{"compound": "AcAm3N4", "space_group": "#65", "method": "r2SCAN", "formation energy [eV per atom]": -1.24}
{"compound": "C9H16N2O6", "space_group": "#9", "method": "r2SCAN+rVV10", "volume [Å³ per atom]": 8.1}
{"compound": "SnTeSe4", "space_group": "#10", "method": "r2SCAN+rVV10", "elastic constant (C44) [GPa]": 9.0, "elastic constant (C55) [GPa]": 7.6, "elastic constant (C66) [GPa]": 27.2, "elastic constant (C15) [GPa]": 3.0, "elastic constant (C25) [GPa]": -3.0, "elastic constant (C35) [GPa]": -0.2}
{"compound": "Cs2KYBr6", "space_group": "P21/c", "method": "r2SCAN+rVV10", "quadrupole coupling size (K) [MHz]": 0.439, "highest NQR line (K) [MHz]": 0.231, "field gradient Vzz (Y) [×10²¹ V/m²]": 0.55, "field gradient's asymmetry (Y)": 0.75}
{"compound": "Rb2TlS2", "space_group": "#36", "method": "HSE06", "computed band gap with spin-orbit coupling [eV]": 0.00}
{"compound": "PbAuF5", "space_group": "#15", "method": "r2SCAN+rVV10 shifted to the HSE06 gap", "computed onset above band gap [eV]": 0.02, "onset of direct absorption at 10 per μm [eV]": 6.01, "direct absorption at 589 nm [per μm]": 0.00, "efficiency of an ideal solar cell 0.5 μm thick by direct absorption [%]": 7.7}
{"compound": "Y2Fe3Sn5", "space_group": "C2/m", "method": "r2SCAN", "largest spin moment within a sphere [μB]": 2.67, "best other order less best altermagnet [meV per magnetic atom]": -56}
{"compound": "Hg3BeSe4", "space_group": "#121", "method": "r2SCAN+rVV10", "field gradient Vzz (Be) [×10²¹ V/m²]": 0.00, "field gradient Vzz (Se) [×10²¹ V/m²]": -3.07, "field gradient's asymmetry (Se)": 0.49}